Task: estimate the DFT-PBEsol result for CaAu₂GaGe (space group I4mm) (lattice fixed to that of CaRh₂GaGe).
Answer: (ρλ)_c 11.16 10⁻¹⁶ Ω m²

Task: estimate the DFT-r2SCAN result for Ca₂AuB (space group R3m) (lattice fixed to that of Ca₂IrB) (remark: doubtful: two programs disagree under PBEsol).
Answer: (ρλ)_c 68.55 10⁻¹⁶ Ω m²

Task: estimate the DFT-r2SCAN result for CaLa₂SnO (space group P4/mmm).
Answer: (ρλ)_c 14.49 10⁻¹⁶ Ω m²

Q: What does DFT-PBEsol give for ZrNbW₂Ge₂ (space group P4mm)?
A: The (ρλ)_c is 18.02 10⁻¹⁶ Ω m².